DFT results

DFT-PBE run on Zr2SrBaO6 (Fm-3m) finished: formation energy from the elements = -3.40 eV/atom
vdW-DF-cx run on lead metastannate (P4/mbm) finished: formation energy from the elements = -1.57 eV/atom
DFT-PBE run on TiCuPbO4 (I4mm) finished: formation energy from the elements = -1.51 eV/atom
PET-OMat-S (machine-learned potential) run on GaAgB4C4 (P2/m) finished: formation energy from the elements = 0.19 eV/atom
AM05 run on GeSc2Se2Te2 (I-4m2) (remark: doubtful: it includes the strain energy of another functional's geometry) finished: formation energy from the elements = -1.00 eV/atom
DFT-PBEsol run on Mg3Zn2O5 (I4/mmm) finished: formation energy from the elements = -2.22 eV/atom
PET-OMAD-S (machine-learned potential) run on Pd3K2Se4 (Fddd) finished: formation energy from the elements = -0.69 eV/atom
r²SCAN+D4 run on GaInSSe (P-6m2) finished: formation energy from the elements = -0.69 eV/atom
RPBE run on SnSiO4 (P-3m1) finished: formation energy from the elements = -1.75 eV/atom
vdW-DF-C09 run on Ba2InReO6 (Fm-3m) (remark: doubtful: it includes the strain energy of another functional's geometry) finished: formation energy from the elements = -2.45 eV/atom
DFT-PBEsol run on NaGaH4 (P42/nmc) (remark: doubtful) finished: formation energy from the elements = -0.05 eV/atom
DFT-r2SCAN run on SnPbGe2 (Pmm2) (remark: doubtful: it includes the strain energy of another functional's geometry) finished: formation energy from the elements = 0.36 eV/atom